Calculated properties

Q: What does r2SCAN give for the neutral nickel vacancy (VNi) (5-fold site) in Ca$_2$Ni$_3$GaGe$_4$ in P$\bar{4}$m2 (30-atom cell, from the pure elements)?
A: The formation energy E$_f$ is 1.1 eV.

Task: estimate the r²SCAN+D3(BJ) result for a neutral Sb vacancy (site 1 of 4) in Ga2AsSb in P1 (48-atom cell, from the pure elements) (remark: doubtful: it includes the strain energy of another functional's geometry).
Answer: formation energy E$_f$ 3.0 eV

Task: estimate the PBEsol result for substitutional iron on the chromium site (FeCr) in NbCrPt$_6$ in P4/mmm (1 in 4).
Answer: energy of substitution 0.2 eV

Q: What does LDA give for the CaZn$_3$Al(100) surface in I4mm (4.2 Å film)?
A: The WF is 3.7 eV.

Q: What does LDA give for substitutional lead on the magnesium site (PbMg) (6-fold site) in SrMg$_5$ in P6/mmm (6.67% Pb)?
A: The density of states within about 0.4 eV of the Fermi energy is 0.505 states/eV per atom.

Q: What does LDA give for La$_2$FeCoCGe$_2$ in Cm?
A: The density of states within about 0.2 eV of the Fermi energy is 0.653 states/eV per atom.

Q: What does r2SCAN give for SnPbGe$_6$Se$_6$Te$_2$ in Pm?
A: The calculated band gap is 0.4 eV.

Q: What does HSE06 give for the neutral copper vacancy (VCu) (site 3 of 5) in NiCu$_5$ in Amm2 (36-atom cell, Ni-rich) (remark: doubtful: it includes the strain energy of another functional's geometry)?
A: The formation energy E$_f$ is 0.9 eV.

Q: What does r2SCAN give for the neutral copper vacancy (VCu) (next to 10 Cu and 2 Zn) in Cu$_7$Zn in Fm$\bar{3}$m (32-atom cell)?
A: The mean radial displacement of the defect's first coordination shell (positive outward) is -0.029 Å and the greatest distance moved by any host atom is 0.070 Å.

Task: estimate the PET-OMat-S (machine-learned potential) result for K$_2$FeRuO$_6$ in R3m.
Answer: Voigt–Reuss–Hill shear modulus 26.88 GPa, Hill-averaged Young's modulus 69.62 GPa, ω$_{max}$(Γ) of the simulation cell 681.0 cm-1, Poisson's ratio (Voigt–Reuss–Hill average) 0.295, speed of sound (longitudinal, polycrystalline) 4.996 km s⁻¹ and polycrystalline transverse sound velocity 2.695 km s⁻¹

Q: What does WC give for substitutional hafnium on the niobium site (HfNb) in NbNi$_2$ in Fd$\bar{3}$m (1 in 8) (remark: doubtful)?
A: The M$_{tot}$ per cell is 2.284 μ_B.

Q: What does HSE06 give for the WFe$_2$Al(110) surface in P4/mmm (12.1 Å film)?
A: The calculated band gap is 0.0 eV.

Q: What does PET-OMAD-S (machine-learned potential) give for HfZr$_3$V$_4$C$_6$N$_2$ in Pm?
A: The V/N is 10 Å3/atom.

Task: estimate the PBEsol+D3(BJ) result for the Mg$_2$GeSiN$_4$(110) surface in Pmn2$_1$ (8.4 Å film).
Answer: CBM depth below vacuum 2.5 eV

Q: What does r2SCAN give for the (010) surface of ZrPd2Si2 in Cmc21 (11.2 Å film)?
A: The average nearest-neighbor distance is 2.450 Å, the film thickness measured between the outermost atomic centers is 10.08 Å and the shortest nearest-neighbor distance is 2.320 Å.

Q: What does PBEsol give for AuSn$_2$Sb in R$\bar{3}$m?
A: The density of states within about 0.4 eV of the Fermi energy is 0.453 states/eV per atom.

Q: What does MACE-MPA-0 (machine-learned potential) give for Al substituting for As in ScPd5As in P4/mmm (1 in 4)?
A: The energy of substitution is -0.5 eV.

Task: estimate the PBEsol result for the SrCa$_2$Au(010) surface in Pnma (14.9 Å film).
Answer: surface energy γ 0.5 J/m^2

Q: What does rev-vdW-DF2 give for the Ca$_2$AsI(11$\bar{2}$0) surface in R$\bar{3}$m (10.8 Å film)?
A: The calculated lowest direct bandgap is 1.104 eV.

Task: estimate the r2SCAN result for a neutral Au vacancy in La5Ru2Au in Fmmm (32-atom cell).
Answer: density of states within about 0.4 eV of the Fermi energy 0.891 states/eV per atom

Task: estimate the mBEEF result for NiAs-type titanium monosulfide.
Answer: density of states within about 0.2 eV of the Fermi energy 0.611 states/eV per atom and mean magnitude of the group velocity on the Fermi surface 2.753 10⁵ m/s

Task: estimate the mBEEF result for the (100) surface of HgZnTe2 in Pmn21 (4.4 Å film).
Answer: valence band maximum below the vacuum level 5.5 eV

Task: estimate the optPBE-vdW result for the FrPbBi(010) surface in Imm2 (7.2 Å film).
Answer: surface energy γ 0.2 J/m^2

Task: estimate the rVV10 result for substitutional potassium on the lanthanum site (KLa) in LaCu$_4$In in F$\bar{4}$3m (1 in 4) (remark: doubtful: it includes the strain energy of another functional's geometry).
Answer: energy of substitution 2.2 eV